Computed values

| compound | case | method | remark | O-H bond length (charge state +6) [Å] | harmonic O-H stretch wavenumber (charge state +6) [cm-1] | anharmonic O-H stretch wavenumber (charge state +6) [cm-1] | harmonic O-D stretch wavenumber (charge state +6) [cm-1] | anharmonic O-D stretch wavenumber (charge state +6) [cm-1] |
|---|---|---|---|---|---|---|---|---|
| N on O's site with added H near the interface of amorphous SiO2 on amorphous InGaZnO4 | 1.3 Å into the amorphous InGaZnO4 from interface 1 | r2SCAN | one site in one model; the passivant doesn't stay bonded at the defect; this method missed its lab check | 0.986 | 3340 | 3041 | 2431 | 2275 |